Compound; Symmetry; Case; Functional; Remark; Result
H abstraction from adsorbed Ir(acac)3, giving Ir(CH3C(O)CC(CH3)O)(acac)2* and H*, on iridium(211) bearing an H precoverage of 5.5 nm⁻²; -; 1.82 nm² cell, acac: acetylacetonate; harmonic transition-state theory on optB88-vdW//rev-vdW-DF2; "the same calculation in rev-vdW-DF2 missed its lab check on clean surfaces' barriers; any barrier to entering the layer is left out; may be too fast, as any rise to the separated fragments isn't counted"; log10 of the reactive sticking coefficient at 300 °C, neglecting site blocking by the layer 0.0
bare (10-10)-oriented AlN surface; -; ordered monolayer of the carboxylic acid C12H25NO2 (R-COOH → RCOO* + H*, R = 11-aminoundecyl, H* on a surface anion), coverage 4.32 molecules nm⁻², 2 per surface cell; rev-vdW-DF2; "this kind of calculation missed its lab check; such changes were mostly too negative"; work function shift relative to the uncoated surface, from the vacuum potential step in the absence of band bending -0.95 eV
Al3Nb; I4/mmm; D0₂₂ structure, uniaxial compression along [001], other stresses relaxed; r2SCAN meta-GGA; -; "minimum Nb–Al distance at maximum stress among atoms that are neighbors in the unstrained crystal 2.72 Å; maximum Nb–Al bond length at peak stress (bonds as defined in the unstrained crystal) 2.83 Å; min. Al-Al distance at max. stress (neighbors defined at zero strain) 2.72 Å; largest separation of initially neighboring aluminum atoms at the highest stress reached 2.83 Å"
gas-phase dissociative ionization e⁻ + Cr(CO)4(SMe2) → Cr(CO)4 + Me2S⁺ + 2 e⁻; -; -; PBE0-D3(BJ)//ωB97X-D3(BJ); not checked against measurements; 0 K thermochemical threshold energy 10.01 eV
NH3(ads) → NH2(ads) + H(ads) on acetylacetonate-covered Mo(110) (1.7 ligands/nm²); -; 1.75 nm² cell, acac: acetylacetonate; optB88-vdW//rev-vdW-DF2; "not checked against measurements; the search may have missed a lower arrangement of the layer"; energy change of the surface reaction, each species adsorbed on its own -1.05 eV
amorphous 2:3:1 indium-gallium-zinc oxide; -; "In atom (bonded to 5 O and 1 H; to 6 O without the defect; 2.07 Å from the defect) at an O vacancy holding one H (charge +1; as H on metal; the missing O was bonded to 1 In, 2 Ga and 1 Zn; nearest metals Ga at 1.8 Å, Zn at 2.2 Å, In at 2.4 Å, Ga at 3.1 Å and Zn at 3.5 Å)"; HSE06 on r²SCAN geometries; "such values missed their lab check, which had only other elements; a learned potential made the glass; includes a lasting rearrangement of the glass"; ¹¹⁵In C_Q 227 MHz
FeF3(01-12) at its fivefold site; -; vacancy left by removing a top Fe atom (originally bonded to 5 F) and 3 F, 1.33 nm² cell; rev-vdW-DF2//r²SCAN+rVV10; not checked against measurements; change in energy once the other metal atoms can change sites -0.14 eV
bare Cu(111) slab; -; "C atom (in C4FeO4; bonded to O and Fe; one of 2 alike) of reacted Fe(CO)5 (split into C4FeO4 (on Cu) and CO (on Cu)), at a coverage of 1.14/nm²"; PBEsol ΔSCF on r²SCAN+rVV10 geometries; "not checked against measurements; other products may be lower"; core-level C 1s binding-energy shift (relative to C bonded to O and Fe in gaseous Fe(CO)5, a mean over 5 such atoms, after adding the adsorbate-free surface's work function) -2.97 eV